r2SCAN meta-GGA run on monoclinic Al7BN8 [Cm, No. 8], point defect As(B), an ordered alloy (remark: this charge state isn't settled) finished: distance from the As atom to its nearest neighbour, N (charge -4) = 1.98 Å, displacement of the As atom from the lattice site (charge -4) = 0.21 Å
HSE06 hybrid DFT run on c-BN, point defect As(B) finished: distance from the As atom to its nearest neighbour, N (charge +2) = 1.73 Å, displacement of the As atom from the lattice site (charge +2) = 0.00 Å, distance from the As atom to its nearest neighbour, N (charge +1) = 1.77 Å, displacement of the As atom from the lattice site (charge +1) = 0.21 Å, distance from the As atom to its nearest neighbour, N (charge 0) = 1.80 Å, displacement of the As atom from the lattice site (charge 0) = 0.36 Å
HSE06 hybrid DFT run on Si2ON2 [Cmc21], As on Si's site finished: distance from the As atom to its nearest neighbour, N (charge -4) = 1.95 Å, displacement of the As atom from the lattice site (charge -4) = 1.28 Å
HSE06 hybrid DFT run on beta-N4Si3, point defect As(Si) (remark: this charge state isn't settled) finished: distance from the As atom to its nearest neighbour, N (charge -5) = 1.99 Å, displacement of the As atom from the lattice site (charge -5) = 2.39 Å